Computed values

Zr2Be2SiB (Pmmm) (no spin) was studied in r2SCAN, where its volume equals 13 Å³ per atom.